Relaxed structures from a DFT study of these cases:
- a 2-atom Sn cluster on bare GaAs(110)
- a single Sn adatom on bare GaAs(110)
- a 3-atom Sn cluster on bare GaAs(110)
- a 4-atom Sn cluster on bare GaAs(110)
- a 5-atom Sn cluster on bare GaAs(110)
- a 6-atom Sn cluster on bare GaAs(110)

They can include metastable forms and reference structures, such as a clean host or a free molecule. Learned potentials proposed many of the starting structures, and made any amorphous part.

A slab (As30Ga30Sn6), relaxed in rev-vdW-DF2 with the first 24 atoms held:
66
Lattice="11.9803 0 0 0 11.2952 0 0 0 27" pbc="T T F"
As 1.997 1.584 2
As 5.99 1.584 2
As 9.984 1.584 2
As 1.997 7.231 2
As 5.99 7.231 2
As 9.984 7.231 2
Ga 0 0.396 2.671
Ga 3.993 0.396 2.671
Ga 7.987 0.396 2.671
Ga 0 6.044 2.671
Ga 3.993 6.044 2.671
Ga 7.987 6.044 2.671
Ga 1.997 2.787 4.159
Ga 5.99 2.787 4.159
Ga 9.984 2.787 4.159
As 0 4.21 4.238
As 3.993 4.21 4.238
As 7.987 4.21 4.238
Ga 1.997 8.434 4.159
Ga 5.99 8.434 4.159
Ga 9.984 8.434 4.159
As 0 9.858 4.238
As 3.993 9.858 4.238
As 7.987 9.858 4.238
As 1.969 1.377 6.21
As 6.002 1.397 6.239
Ga 4.008 5.724 6.216
As 9.976 1.399 6.286
Ga 8.033 5.65 6.272
Ga 11.942 5.654 6.266
As 1.965 7.093 6.267
As 6.042 7.105 6.282
As 9.986 7.157 6.314
Ga 7.985 11.229 6.322
Ga 11.958 11.217 6.339
Ga 3.992 11.258 6.276
As 3.992 4.256 8.14
Ga 2.04 2.817 8.185
Ga 5.961 2.827 8.245
As 8.017 4.197 8.272
As 11.959 4.187 8.259
As 3.98 9.813 8.269
Ga 9.997 2.693 8.413
Ga 1.978 8.4 8.388
Ga 5.951 8.383 8.433
Ga 10.004 8.485 8.473
As 0.038 9.934 8.479
As 7.947 9.901 8.461
Ga 8.028 5.926 9.995
Ga 11.844 5.921 9.965
Ga 8.058 0.494 10.105
Ga 4.042 0.008 10.184
As 2.135 1.61 10.285
As 5.879 1.655 10.398
Ga 3.937 5.285 10.355
As 2.039 6.92 10.44
Ga 0.033 0.128 10.54
As 5.843 6.913 10.525
As 10.071 1.7 10.705
As 9.948 7.242 10.693
Sn 3.806 2.986 11.965
Sn 4.318 10.275 12.59
Sn 1.261 10.613 12.824
Sn 2.323 7.923 12.97
Sn 5.406 7.678 13.179
Sn 3.192 1.069 14.334
